| Crystal | Space group | System | Theory | Remark | Result |
|---|---|---|---|---|---|
| clean (-111)-oriented monoclinic HfO2 surface | - | Ti atom (in C9H21O3Ti; bonded to 3 O, and to 2 O of the surface) of the adsorbed product of the step Ti(OiPr)4 → Ti(OiPr)3* + OiPr*, coverage 0.76 per nm² | HSE06 ΔSCF on r2SCAN+rVV10 geometries | its lab check passed, but had no case like this; its calibration, in a metal, may not carry over; the product may have lower forms; less sure, as electrons probably drifted into a level that the hole pulls down; less sure for a transition metal in a compound | binding energy E_b of the titanium 2p3/2 level with respect to the vacuum level of the surface without adsorbates (calibrated to one measured line) 463.08 eV |
| Al0.67Sc0.33N in the NaCl (B1) structure containing 8.33% calcium and 8.33% titanium on the metal sites | - | stress-free, one quasi-random Al24Sc16Ti4Ca4N48 cell | r2SCAN+rVV10 | not checked against measurements | unit-cell edge length a 4.307 Å |
| wurtzite BeO | No. 186 | O monovacancy next to H at an interstitial site, charge +1, C3v symmetry, local vibrational mode: the highest of 2, 2-fold degenerate | RPBE at r2SCAN's lattice | the H fills the vacancy; may lie within the host's longitudinal optical band | harmonic vibrational frequency 1145 1/cm |
| reaction ZrCp2Cl2* + AlI3* → ZrCp2Cl* + AlClI3* on Al-terminated D023-ZrAl3(110) | - | - | RPBE//rev-vdW-DF2 | a lower minimum lies just before the saddle; only an estimate, as no saddle converged; further bonds break past the saddle | barrier height from the separately adsorbed reactants 0.71 eV |